[r2SCAN] non-crystalline In–Ga–Zn oxide with [In]:[Ga]:[Zn] = 1:3:6, Ga atom (bonded to 4 O at 1.82 to 1.92 Å), quenched structure 7, no defects (remark: such values missed their lab check; a learned potential made the glass): quadrupole interaction constant C_Q of the ⁷¹Ga nucleus = 16.6 MHz, electric-field-gradient (EFG) asymmetry η = 0.65
[r2SCAN] amorphous In-Ga-Zn oxide (In:Ga:Zn = 1:4:1), Ga atom (bonded to 4 O; 3.12 Å from the defect) at an O vacancy (charge +2; the missing O was bonded to 1 In and 3 Ga; nearest metals Ga at 2.1 Å, Ga at 2.2 Å, Ga at 2.3 Å, In at 2.5 Å and Ga at 3.1 Å) (remark: such values missed their lab check; a learned potential made the glass; includes a lasting rearrangement of the glass): quadrupole interaction constant C_Q of the ⁷¹Ga nucleus = 5.4 MHz, electric-field-gradient (EFG) asymmetry η = 0.72
[LAK on r²SCAN geometries] non-crystalline In–Ga–Zn oxide with [In]:[Ga]:[Zn] = 1:3:2, Ga atom (bonded to 5 O; 3.84 Å from the defect) at interstitial H (charge +1; as a hydroxyl; nearest metals Zn at 2.3 Å, Ga at 2.3 Å, Zn at 2.8 Å, Ga at 2.9 Å and Ga at 3.0 Å) (remark: such values missed their lab check; a learned potential made the glass; includes a lasting rearrangement of the glass): quadrupole interaction constant C_Q of the ⁷¹Ga nucleus = 13.9 MHz
[HSE06 on r²SCAN geometries] amorphous gallium zinc oxide with an atomic Ga:Zn ratio of 1:1, Ga atom (bonded to 4 O; 3.83 Å from the defect) at an O vacancy holding two H (charge +2; as one H on metal and a hydroxyl; the missing O was bonded to 1 Ga and 2 Zn; nearest metals Ga at 1.7 Å, Zn at 2.1 Å, Zn at 2.1 Å, Zn at 2.9 Å and Zn at 3.8 Å) (remark: such values missed their lab check; a learned potential made the glass): quadrupole interaction constant C_Q of the ⁷¹Ga nucleus = -14.5 MHz
[HSE06 on r²SCAN geometries] non-crystalline In–Ga–Zn oxide with [In]:[Ga]:[Zn] = 3:2:1, Ga atom (neighbours O at 1.80, 1.83, 1.84 and 1.99 Å; nearest metal In at 2.89 Å; 2.34 Å from the defect) at an O vacancy (charge +2; the missing O was bonded to 2 In and 1 Ga; nearest metals Ga at 2.3 Å, In at 2.5 Å, In at 2.6 Å, Zn at 2.9 Å and In at 3.1 Å) (remark: such values missed their lab check; a learned potential made the glass): quadrupole interaction constant C_Q of the ⁷¹Ga nucleus = 30.9 MHz, electric-field-gradient (EFG) asymmetry η = 0.36
[HSE06 on r²SCAN geometries] amorphous indium gallium oxide with an atomic In:Ga ratio of 1:1, Ga atom (bonded to 4 O at 1.83 to 1.89 Å) (the lower in coupling of 2 such), quenched structure 8, no defects (remark: such values missed their lab check; a learned potential made the glass; the sign means little, as η is near 1): quadrupole interaction constant C_Q of the ⁷¹Ga nucleus = -16.7 MHz
[HSE06 on r²SCAN geometries] non-crystalline In–Ga–Zn oxide with [In]:[Ga]:[Zn] = 1:2:1, Ga atom (bonded to 5 O; 3.95 Å from the defect) at interstitial H (charge -1; as H on metal; nearest metals Zn at 1.6 Å, Ga at 1.8 Å, Ga at 2.6 Å, Ga at 3.2 Å and In at 3.2 Å) (remark: such values missed their lab check; a learned potential made the glass; usually not the lowest form at this charge; includes a lasting rearrangement of the glass): quadrupole interaction constant C_Q of the ⁷¹Ga nucleus = -18.6 MHz
[r2SCAN] non-crystalline In–Ga–Zn oxide with [In]:[Ga]:[Zn] = 4:1:1, Ga atom (bonded to 4 O; 2.29 Å from the defect) at an O vacancy (charge +2; the missing O was bonded to 2 In, 1 Ga and 1 Zn; nearest metals Zn at 2.2 Å, Ga at 2.3 Å, In at 2.5 Å, In at 2.5 Å and Ga at 3.2 Å) (remark: such values missed their lab check; a learned potential made the glass; includes a lasting rearrangement of the glass): quadrupole interaction constant C_Q of the ⁷¹Ga nucleus = 16.9 MHz, electric-field-gradient (EFG) asymmetry η = 0.88
[HSE06 on r²SCAN geometries] low-density non-crystalline InGaZnO₄ (mass density 5.24 g/cm³), Ga atom (bonded to 4 O; 3.80 Å from the defect) at an O vacancy with one H 2.3 Å away (charge +1; as H on metal; the missing O was bonded to 1 In, 1 Ga and 1 Zn; the metals nearest to the vacant site are In at 2.1 Å, Zn at 2.4 Å, Ga at 3.3 Å, In at 3.5 Å and Zn at 3.7 Å) (remark: such values missed their lab check; a learned potential made the glass; includes a lasting rearrangement of the glass; the sign means little, as η is near 1): quadrupole interaction constant C_Q of the ⁷¹Ga nucleus = -13.6 MHz
[r2SCAN] amorphous indium gallium oxide with an atomic In:Ga ratio of 1:5, Ga atom (bonded to 5 O; 2.52 Å from the defect) at interstitial H (charge +1; as a hydroxyl; nearest metals Ga at 2.4 Å, Ga at 2.5 Å, Ga at 2.6 Å, Ga at 3.0 Å and Ga at 3.4 Å) (remark: such values missed their lab check; a learned potential made the glass): quadrupole interaction constant C_Q of the ⁷¹Ga nucleus = 27.6 MHz, electric-field-gradient (EFG) asymmetry η = 0.50
[r2SCAN] non-crystalline In–Ga–Zn oxide with [In]:[Ga]:[Zn] = 2:3:1, Ga atom (bonded to 4 O; 3.83 Å from the defect) at an O vacancy holding two H (charge +2; as one H on metal and a hydroxyl; the missing O was bonded to 2 In and 2 Ga; nearest metals Ga at 1.9 Å, Ga at 2.4 Å, In at 2.5 Å, In at 3.0 Å and In at 3.4 Å) (remark: such values missed their lab check; a learned potential made the glass): quadrupole interaction constant C_Q of the ⁷¹Ga nucleus = -19.8 MHz, electric-field-gradient (EFG) asymmetry η = 0.66
[HSE06 on r²SCAN geometries] amorphous gallium zinc oxide with an atomic Ga:Zn ratio of 5:1, Ga atom (bonded to 5 O; 2.03 Å from the defect) at an O vacancy holding one H (charge +1; as H on metal; the missing O was bonded to 3 Ga; nearest metals Ga at 1.8 Å, Ga at 1.8 Å, Ga at 2.0 Å, Zn at 2.9 Å and Ga at 3.0 Å) (remark: such values missed their lab check; a learned potential made the glass): quadrupole interaction constant C_Q of the ⁷¹Ga nucleus = -15.5 MHz
[HSE06 on r²SCAN geometries] amorphous In-Ga oxide (In:Ga = 2:1), Ga atom (neighbours O at 1.87, 1.88 and 1.91 Å; H at 1.55 Å; nearest metal Ga at 3.17 Å; 1.56 Å from the defect) at an O vacancy holding one H (charge +1; as H on metal; the missing O was bonded to 2 In and 2 Ga; nearest metals Ga at 1.8 Å, Ga at 2.6 Å, In at 2.7 Å, Ga at 3.5 Å and Ga at 3.5 Å) (remark: such values missed their lab check; a learned potential made the glass; includes a lasting rearrangement of the glass): quadrupole interaction constant C_Q of the ⁷¹Ga nucleus = -24.7 MHz, electric-field-gradient (EFG) asymmetry η = 0.71
[r2SCAN] non-crystalline In–Ga–Zn oxide with [In]:[Ga]:[Zn] = 2:1:3, Ga atom (bonded to 4 O; 3.95 Å from the defect) at an O vacancy (charge 0; the missing O was bonded to 1 In and 3 Zn; nearest metals In at 1.4 Å, Zn at 1.9 Å, Zn at 2.0 Å, Zn at 2.2 Å and Zn at 3.2 Å) (remark: such values missed their lab check; a learned potential made the glass): quadrupole interaction constant C_Q of the ⁷¹Ga nucleus = 13.0 MHz, electric-field-gradient (EFG) asymmetry η = 0.42
[HSE06 on r²SCAN geometries] non-crystalline In–Ga–Zn oxide with [In]:[Ga]:[Zn] = 3:1:1, Ga atom (bonded to 4 O; 3.82 Å from the defect) at an O vacancy (charge 0; the missing O was bonded to 3 In; nearest metals In at 1.7 Å, In at 1.9 Å, In at 2.0 Å, In at 3.6 Å and Zn at 3.7 Å) (remark: such values missed their lab check; a learned potential made the glass): quadrupole interaction constant C_Q of the ⁷¹Ga nucleus = 22.0 MHz
[HSE06 on r²SCAN geometries] amorphous indium gallium oxide with an atomic In:Ga ratio of 1:2, Ga atom (bonded to 4 O; 2.56 Å from the defect) at an O vacancy (charge +2; the missing O was bonded to 3 Ga; nearest metals Ga at 2.2 Å, Ga at 2.6 Å, Ga at 2.6 Å, Ga at 3.1 Å and Ga at 3.2 Å) (remark: such values missed their lab check; a learned potential made the glass; includes a lasting rearrangement of the glass): quadrupole interaction constant C_Q of the ⁷¹Ga nucleus = 24.4 MHz